Calculated properties

Crystal & Space group & Case & Method & Remark & Result \\
\hline
O5 Ru1 W1 & No. 38 & - & DFT (r2SCAN) & - & density of states at the Fermi level 0.227 states/eV per atom \\
tin monocarbide & No. 225 & - & DFT (PBEsol) & - & elastic constant C44 119.7 GPa; Poisson's ratio (Hill average) 0.210; longitudinal speed of sound in a polycrystal 5.953 km/s; transverse speed of sound in a polycrystal 3.608 km/s; elastic Debye temperature 500.3 K \\
C2 Hf1 Si1 & No. 160 & - & DFT (LDA) & doubtful: it includes the strain energy of another functional's geometry & formation energy -0.01 eV/atom \\
Br2 Cr2 I1 P1 & No. 25 & +3% shear strain between [100] and [001] & rev-vdW-DF2 & - & magnetic moment 1.00 μB/atom \\
h-BN & P63/mmc & +0.75% shear strain between [11-20] and [1-100] & rev-vdW-DF2 & - & mean distance to the nearest neighbour 1.446 Å; shortest distance from N to its first shell of neighbours 1.446 Å; longest distance from N to its first shell of neighbours 1.452 Å \\
CaCu2O4 & I41/a & -4.5% biaxial strain in the (001) plane & DFT (PBEsol) & - & electron effective mass 2.29 m_e \\
Ge2 Si1 & No. 44 & - & DFT (PBE) & - & hole mass (harmonic mean over directions) 0.089 m_e \\
ScS & Fm-3m & on the lattice of SmS & DFT (PBE) & - & computed band gap 0.00 eV \\